{"formula": "α-cristobalite SiO2(101) with 4.9 single silanols per nm²", "case": "reaction O-SiH2Me* + H2O → O-SiHMe(OH)* + H2 (co-reactant's ligand exchange; following O-H* + SiH3Me → O-SiH2Me* + H2; the grafted Si is bonded to one O of the surface), 1.63 nm² cell", "xc": "r2SCAN+rVV10", "remark": "charges from the smooth valence density", "Bader charge QB (reacting Si, TS) [e]": 2.94}